First-principles data

Q: What does transition-state theory on RPBE with r2SCAN+rVV10's prefactor give for a single Al adatom on Cu(110) with both in-plane lattice constants reduced by 3% (remark: not checked against measurements; the adatom is metastable, as it's lower once it enters or rearranges the surface; the prefactor is assumed, and may be tenfold off)?
A: The atomic exchange rate per path, adatom with surface atom, at 25 °C is 1.5e+11 s⁻¹ and the atomic exchange rate per path, adatom with surface atom, at 100 °C is 3.3e+11 s⁻¹.